First-principles data

crystal; symmetry; case; theory; result
cubic Ca3SrO4; Pm-3m; -; r²SCAN; energy of formation -3.11 eV/atom
cubic ThB12 (thorium dodecaboride); Fm-3m; (1 0 0) surface plane; r²SCAN; surface energy 2.87 J/m2